## HZnOF (Pnma), +3% shear strain between [100] and [010]
MN12-SX results
calculated band gap: 4.58 eV
measured: unstrained HZnOF (Pna21): optical gap = 3.25 eV (298 K, indirect transition assumed, UV-Vis Tauc plot)

## RbKPdBr4 (Pmmm), +1.12% shear strain between [001] and [100]
WC results
calculated band gap: 1.22 eV

## Ca2Au3Si (Pmm2), on the lattice of Sr2Au3Si
rMS-RPBEl results
calculated band gap: 0.00 eV

## MgPtCuIn (F-43m)
SG4 results
calculated band gap: 0.00 eV